ZrN on H-terminated diamond(001) | r²SCAN | interface energy: 1.55 J/m²
interface between pentamolybdenum trisilicide and zinc oxide (10-10) | r²SCAN | interface energy: 1.73 J/m²
interface between trichromium silicide and silicon(100), with Sb segregation | r²SCAN | interface energy: 1.87 J/m²
interface between dinickel silicide and silicon(110), with Al segregation | r²SCAN | interface energy: 0.77 J/m²
interface between NbIr and SiGe(100) | r²SCAN | interface energy: 0.34 J/m²
Ti5Si3 on InAlP2(110) | r²SCAN | interface energy: 0.58 J/m²
interface between MoNi₄ and germanium(100) | r²SCAN | interface energy: 0.51 J/m²
interface between rhodium dioxide and zinc selenide (110) | r²SCAN | interface energy: -0.50 J/m²
NbIr3 on β-Ga2O3(100) | r²SCAN | interface energy: 1.00 J/m²
interface between tantalum trialuminide and gallium nitride (0001) | r²SCAN | interface energy: -0.53 J/m²
interface between TiPdGe and gallium nitride (000-1) | r²SCAN | interface energy: -0.05 J/m²
Al on H-terminated diamond(110) | r²SCAN | interface energy: 0.17 J/m²
interface between MoRh₃ and zinc sulfide (001) | r²SCAN | interface energy: 1.49 J/m²
interface between tantalum and 6H-SiC(000-1) | r²SCAN | interface energy: 0.94 J/m²
interface between LaIr₅ and AlGaN₂(000-1) | r²SCAN | interface energy: 0.38 J/m²
ZrRh3 on AlGaN2(000-1) | r²SCAN | interface energy: 1.65 J/m²
HfC on AlGaN2(0001) | r²SCAN | interface energy: -1.17 J/m²
interface between ruthenium diboride and AlGaN₂(0001) | r²SCAN | interface energy: 1.61 J/m²
interface between TiZn₂ and 4H-SiC(0001) | r²SCAN | interface energy: 0.67 J/m²
Cu3Se2 on O-terminated diamond(110) | r²SCAN | interface energy: 2.11 J/m²
VSi2 on AlSb(110) | r²SCAN | interface energy: 1.35 J/m²
interface between ZrNi₂Ga and β-Ga₂O₃(001) | r²SCAN | interface energy: 0.20 J/m²
interface between cobalt distannide and AlGaN₂(0001) | r²SCAN | interface energy: 1.29 J/m²
interface between Ti₂Pd and boron phosphide (110) | r²SCAN | interface energy: 0.02 J/m²
interface between Ti₂Pd and AlGaN₂(0001) | r²SCAN | interface energy: -0.84 J/m²
interface between La₂Sb and silicon(111) | r²SCAN | interface energy: -0.22 J/m²
interface between Gd₃Si₅ and silicon(110), with Au segregation | r²SCAN | interface energy: 0.74 J/m²
interface between ditantalum silicide and silicon(111), with Er segregation | r²SCAN | interface energy: 0.80 J/m²
interface between ZrIr₂ and c-BN(001) | r²SCAN | interface energy: 3.49 J/m²
Zr3Au on 6H-SiC(000-1) | r²SCAN | interface energy: 0.89 J/m²
interface between niobium monoxide and In₂AsP(001) | r²SCAN | interface energy: 0.01 J/m²
interface between V₃Ge and AlGaN₂(000-1) | r²SCAN | interface energy: 0.67 J/m²